HSEsol gives a nanosheet of MoSnS4 a calculated E_g of 0.00 eV.

optB88-vdW predicts that TaNb5P6 [Imm2] ((010) plane strained biaxially by -1.2%) has a calculated E_g of 0.00 eV.